Calculated properties

| compound | space group | system | method | result | experiment |
|---|---|---|---|---|---|
| Mn7ThO12 | Im-3 | - | r2SCAN meta-GGA | crystallographic density Dx 6.38 g/cm3; energy relative to competing phases 43 meV per atom; cohesive energy Ec 5.48 eV per atom; DOS(EF) 0.18 per eV per atom | - |
| CrVO3 | R3c, #161 | - | DFT (PBE) | crystallographic density Dx 5.12 g/cm3; energy relative to competing phases 11 meV per atom; cohesive energy Ec 5.89 eV per atom; DOS(EF) 0.43 per eV per atom | - |
| Tl2SrGeS4 | Cc, #9 | spin polarisation off | r2SCAN+rVV10 | crystallographic density Dx 5.48 g/cm3; cohesive energy Ec 3.82 eV per atom | - |
| rock-salt thorium monoselenide | - | spin polarisation off | r2SCAN meta-GGA | crystallographic density Dx 9.84 g/cm3; cohesive energy Ec 5.95 eV per atom; DOS(EF) 0.718 per eV per atom | ThSe (NaCl type, Fm-3m): density 10.2 g/cm³ (X-ray density, X-ray diffraction) |
| MnBe2 | P63/mmc | - | DFT (PBE) | crystallographic density Dx 4.75 g/cm3; energy relative to competing phases -101 meV per atom; cohesive energy Ec 4.04 eV per atom; DOS(EF) 0.50 per eV per atom | density 4.494 g/cm³ (X-ray density) |
| CeRhGe3 | I4mm, #107 | - | r2SCAN meta-GGA | crystallographic density Dx 7.85 g/cm3; energy relative to competing phases -40 meV per atom; cohesive energy Ec 4.97 eV per atom; DOS(EF) 0.33 per eV per atom | - |
| Cs2NaCoCl6 | Fm-3m, #225 | - | DFT (PBE) | crystallographic density Dx 3.37 g/cm3; energy relative to competing phases 11 meV per atom; cohesive energy Ec 3.05 eV per atom | - |
| Li2SiAs2 | Pna21, #33 | - | r2SCAN meta-GGA | crystallographic density Dx 3.44 g/cm3; energy relative to competing phases -27 meV per atom; cohesive energy Ec 3.23 eV per atom | - |
| beryllium phosphide (Be3P2) | I-42d, #122 | - | BEEF-vdW | crystallographic density Dx 2.25 g/cm3 | Be3P2 (cubic, Ia-3): density 2.24 g/cm³ (298 K) |
| Ca2Ir2In | C2/c, #15 | - | r2SCAN meta-GGA | crystallographic density Dx 8.59 g/cm3; energy relative to competing phases 33 meV per atom; cohesive energy Ec 4.69 eV per atom; DOS(EF) 0.58 per eV per atom | - |
| CaFeSiN3 | Cc, #9 | - | r2SCAN meta-GGA | crystallographic density Dx 3.79 g/cm3; cohesive energy Ec 5.29 eV per atom | - |
| Li4Fe3CrO8 | C2/m, #12 | - | r2SCAN+U | crystallographic density Dx 4.32 g/cm3; energy relative to competing phases 18 meV per atom | - |
| Ca2MgN2 | I4/mmm, #139 | - | r2SCAN meta-GGA | crystallographic density Dx 2.60 g/cm3; cohesive energy Ec 3.89 eV per atom; DOS(EF) 0.013 per eV per atom | - |
| BaLaAlHfO6 | F-43m, #216 | - | r2SCAN meta-GGA | crystallographic density Dx 7.59 g/cm3; energy relative to competing phases 100 meV per atom; cohesive energy Ec 6.83 eV per atom | - |
| KTiBr5 | R32, #155 | - | r2SCAN+rVV10 | crystallographic density Dx 3.72 g/cm3; energy relative to competing phases 41 meV per atom; cohesive energy Ec 3.40 eV per atom | - |
| Sb2OS2 | Pccn | - | r2SCAN+D4 | crystallographic density Dx 4.34 g/cm3; energy relative to competing phases 37 meV per atom | Sb2OS2 (kermesite, P-1): density 4.68 g/cm³ (specific gravity) |
| KMoF4 | P21/c | - | r2SCAN+U | crystallographic density Dx 3.59 g/cm3 | - |
| trirutile nickel tantalate | - | - | r2SCAN meta-GGA | crystallographic density Dx 8.45 g/cm3; energy relative to competing phases -32 meV per atom; cohesive energy Ec 6.87 eV per atom | - |
| TiFeGe | P-62m, #189 | - | r2SCAN meta-GGA | crystallographic density Dx 6.93 g/cm3; cohesive energy Ec 4.91 eV per atom; DOS(EF) 0.51 per eV per atom | - |
| MgSiH3F9 | R3, #146 | - | r2SCAN meta-GGA | crystallographic density Dx 2.59 g/cm3; cohesive energy Ec 4.26 eV per atom | - |
| TlAgCdSe2 | Pmc21, #26 | - | r2SCAN+rVV10 | crystallographic density Dx 7.46 g/cm3; energy relative to competing phases 48 meV per atom; cohesive energy Ec 2.88 eV per atom | - |
| Ca2Ni4GaSi3 | P4mm, #99 | - | r2SCAN meta-GGA | crystallographic density Dx 5.02 g/cm3; energy relative to competing phases 11 meV per atom; cohesive energy Ec 4.56 eV per atom; DOS(EF) 0.57 per eV per atom | - |
| Y5Fe10Ir3 | C2/m, #12 | - | DFT (PBE) | crystallographic density Dx 9.00 g/cm3; energy relative to competing phases 40 meV per atom; cohesive energy Ec 5.42 eV per atom; DOS(EF) 0.87 per eV per atom | - |
| potassium hexachlorotantalate(V) (KTaCl6) | I-4, #82 | - | r2SCAN+rVV10 | crystallographic density Dx 3.13 g/cm3; energy relative to competing phases 16 meV per atom; cohesive energy Ec 3.99 eV per atom | - |
| KNa2BO3 | Pmmn, #59 | - | r2SCAN meta-GGA | crystallographic density Dx 2.56 g/cm3; energy relative to competing phases 42 meV per atom; cohesive energy Ec 4.64 eV per atom | - |
| Ca3SeS2 | P-3m1 | - | r2SCAN meta-GGA | crystallographic density Dx 3.03 g/cm3; energy relative to competing phases 6 meV per atom; cohesive energy Ec 4.86 eV per atom | - |
| MnTaN2 | R-3m, #166 | - | r2SCAN meta-GGA | crystallographic density Dx 10.21 g/cm3; energy relative to competing phases 133 meV per atom; cohesive energy Ec 6.07 eV per atom; DOS(EF) 0.24 per eV per atom | - |
| HfV2S4 | C2/m, #12 | spin polarisation off | r2SCAN meta-GGA | crystallographic density Dx 5.74 g/cm3; cohesive energy Ec 5.24 eV per atom; DOS(EF) 0.466 per eV per atom | - |
| ordered ZrBr1.5Cl0.5 | P21/m, #11 | - | r2SCAN+rVV10 | crystallographic density Dx 5.05 g/cm3; energy relative to competing phases 22 meV per atom; cohesive energy Ec 4.58 eV per atom | - |
| PtCuAl3 | P3m1 | - | r2SCAN+rVV10 | crystallographic density Dx 7.38 g/cm3; energy relative to competing phases 12 meV per atom; cohesive energy Ec 4.93 eV per atom; DOS(EF) 0.18 per eV per atom | - |
| UAl3C3 | P63/mmc, #194 | - | r2SCAN+rVV10 | crystallographic density Dx 6.76 g/cm3; energy relative to competing phases -51 meV per atom; cohesive energy Ec 6.09 eV per atom; DOS(EF) 0.19 per eV per atom | - |
| MnNiBe | I4mm | - | r2SCAN meta-GGA | crystallographic density Dx 6.42 g/cm3; cohesive energy Ec 4.11 eV per atom; DOS(EF) 0.64 per eV per atom | - |